Calculated properties

Compound, Space group, Case, Method, Surface formation energy [J/m2]
(110) cubic Ca2PtPd surface, #225, 4.9 Å thick film, r2SCAN, 0.80
(010) monoclinic Ba2ThCu2Se5 surface, #12, 4.2 Å thick film, r²SCAN+D3(BJ)-ATM, 0.65